Calculated properties

r²SCAN+rVV10 gives an MFM capacitor at V = 0 (film: Pca21 Hf$_{0.5}$Zr$_{0.5}$O$_2$ (001), both electrodes: TiN (111) with Ti termination) (8 cation planes thick, ordered alloy, rock-salt TiN strained to fit the film, abrupt single-domain model, polarization counted from cubic fluorite, polarized from bottom to top, with one added H atom in the top electrode, one per 79 Å², neutral cell, planes counted from the interface that the polarization points away from) (remark: not checked against measurements; the film became distorted at an interface) a layer-resolved out-of-plane cation–anion polar shift (cation layer 2) of 0.25 angstrom, a layer-resolved out-of-plane cation–anion polar shift (cation layer 3) of 0.26 angstrom, a layer-resolved out-of-plane cation–anion polar shift (cation layer 4) of 0.26 angstrom, a layer-resolved out-of-plane cation–anion polar shift (cation layer 5) of 0.26 angstrom, a layer-resolved out-of-plane cation–anion polar shift (cation layer 6) of 0.26 angstrom and a layer-resolved out-of-plane cation–anion polar shift (cation layer 7) of 0.18 angstrom.
r²SCAN+rVV10 predicts that an MFM capacitor at V = 0 (film: Pca21 Hf$_{0.5}$Zr$_{0.5}$O$_2$ (001), both electrodes: IrO$_2$ (100) with O termination) (8 cation planes thick, ordered alloy, rutile IrO2 strained to fit the film, abrupt single-domain model, polarization counted from cubic fluorite, with 1 O added for each outermost cation at its top interface, polarized toward the top interface, planes counted from the interface that the polarization points away from) (remark: not checked against measurements) has a layer-resolved out-of-plane cation–anion polar shift (cation layer 2) of 0.32 angstrom, a layer-resolved out-of-plane cation–anion polar shift (cation layer 3) of 0.34 angstrom, a layer-resolved out-of-plane cation–anion polar shift (cation layer 4) of 0.34 angstrom, a layer-resolved out-of-plane cation–anion polar shift (cation layer 5) of 0.35 angstrom, a layer-resolved out-of-plane cation–anion polar shift (cation layer 6) of 0.37 angstrom and a layer-resolved out-of-plane cation–anion polar shift (cation layer 7) of 0.39 angstrom.